compound	case	method	remark	integrated spin magnetization in the atom's Voronoi volume [electrons]
baddeleyite-type hafnium oxide	titanium atom occupying a hafnium lattice site paired with a calcium atom occupying a hafnium lattice site (TiHf–CaHf), charge -1, spin 1/2, about C1 symmetry, nucleus: Hf with 7 O at 2.02 to 2.28 Å, 2.15 Å from the atom with the most spin	r²SCAN on HSE06 geometries	this charge is never the stable one	-0.002